Simulation summary

LiAgB₂Te₄ [#82] | GGA-PBEsol (remark: without LO-TO splitting) | top zone-centre optical mode: 537 cm-1
HfNiP [#187], +2.4% (0001) biaxial strain | r²SCAN-L | electronic density of states near the Fermi level (within about 0.2 eV): 0.562 states/eV per atom | average band velocity magnitude at E_F: 4.079 10⁵ m/s | strain energy: 17.83 meV atom⁻¹ | average in-plane normal stress (+ tensile, − compressive): 8.452 GPa
CuInSiSe₄ [#82] | HSE06 | calculated E_gap: 2.24 eV
LiGaS2 [P-4m2] | MGGAC (remark: doubtful) | directionally averaged hole effective mass (harmonic mean): 0.796 m_0